- Sc5Rh4In (P4/mmm): r²SCAN elastic constant C11 207 GPa, elastic constant C12 67.1 GPa, elastic constant C13 112 GPa, elastic constant C33 96.3 GPa, elastic constant C44 56.8 GPa, elastic constant C66 51.1 GPa
- C12H8MnN4S2 (C2/c): r²SCAN+rVV10 elastic constant C44 8.2 GPa, elastic constant C55 6.2 GPa, elastic constant C66 11.2 GPa, elastic constant C15 -4.6 GPa, elastic constant C25 -4.1 GPa, elastic constant C35 0.4 GPa
- LaRuZnGa2 (P4/mmm): r²SCAN elastic constant C11 256 GPa, elastic constant C12 24.1 GPa, elastic constant C13 22.1 GPa, elastic constant C33 231 GPa, elastic constant C44 16.6 GPa, elastic constant C66 19.4 GPa
- L12 NbRu3: r²SCAN elastic constant C11 404 GPa, elastic constant C12 230 GPa, elastic constant C44 180 GPa
- C4H2KN3O (P2_1/c): r²SCAN+rVV10 elastic constant C11 50.6 GPa, elastic constant C12 13.6 GPa, elastic constant C13 18.7 GPa, elastic constant C22 24.4 GPa, elastic constant C23 16.5 GPa, elastic constant C33 31.1 GPa
- C2H2CuN3 (P-1): r²SCAN+rVV10 elastic constant C24 14.4 GPa, elastic constant C25 5.6 GPa, elastic constant C26 -30.6 GPa, elastic constant C34 14.7 GPa, elastic constant C35 22.0 GPa, elastic constant C36 -36.3 GPa
- cesium hydrogen monofluorophosphate (CsHPO3F) (P-1): r²SCAN elastic constant C45 0.7 GPa, elastic constant C46 1.2 GPa, elastic constant C56 0.1 GPa
- GdBiO4 (P2_1/c): r²SCAN elastic constant C44 74.2 GPa, elastic constant C55 56.3 GPa, elastic constant C66 32.1 GPa, elastic constant C15 24.6 GPa, elastic constant C25 20.4 GPa, elastic constant C35 7.4 GPa